Within DFT-r2SCAN, silver sulphide (Ag2S) (#63) is found to have a formation energy from the elements of -0.12 eV per atom. Experiment gives Ag2S (α) a formation enthalpy of -32.6 kJ/mol (298.15 K).

Within DFT-HSE06, silver aluminate (AgAlO2) (#122) is found to have a formation energy from the elements of -1.98 eV per atom.

Within r²SCAN+rVV10, Na4H(OH)3 (#1) is found to have a formation energy from the elements of -1.25 eV per atom.

Within DFT-r2SCAN, V6OsPd (Pm-3) is found to have a formation energy from the elements of -0.27 eV per atom.

lithium borohydride (LiBH4) (#198) was studied in rev-vdW-DF2, where its formation energy from the elements equals -0.33 eV per atom. When LiBH4 (Pnma) is measured, the formation enthalpy is -194 kJ/mol.

KHTe (#160) was studied in r²SCAN+rVV10, where its formation energy from the elements equals -0.62 eV per atom.

Within DFT-r2SCAN, Zr2Pd2GaBi (#115) is found to have a formation energy from the elements of -0.69 eV per atom.

PdAs3 (#204) was studied in DFT-PBEsol, where its formation energy from the elements equals -0.23 eV per atom.